[r²SCAN] RuAl (CsCl prototype), Σ5 (310)[001] symmetric tilt GB, S on Ru site, X_Ru substitutional at the GB, distance to GB plane 0.4 Å, one X atom per 0.84 nm² (remark: not checked against measurements): E_seg vs. substitutional solute in bulk RuAl (E_seg < 0: segregation favored) = -1.00 eV